Simulation summary

formula & space group & system & theory & calculated band gap [eV] \\
\hline
Au2Zn2Al (110) & Cmc2_1 & t_film = 12.5 Å & HSE06 & 0.0 \\